Calculated properties

Within r2SCAN, Mg₃Ca₅ in P4/mmm is found to have a permittivity at 633 nm (ε1) of -7.5 and a permittivity at 633 nm (ε2) of 4.1.

Ni₂ScLaP₂ in P3̄m1 was studied in r2SCAN, where its permittivity at 633 nm (ε1) equals 3.6 and its permittivity at 633 nm (ε2) equals 13.

Within r2SCAN, Pd₈Mg in I4/mmm is found to have a permittivity at 633 nm (ε1) of -14 and a permittivity at 633 nm (ε2) of 19.

Within r2SCAN, ScPdBaS₃ in Cmcm is found to have a permittivity at 633 nm (ε1) of 7.3 and a permittivity at 633 nm (ε2) of 2.6.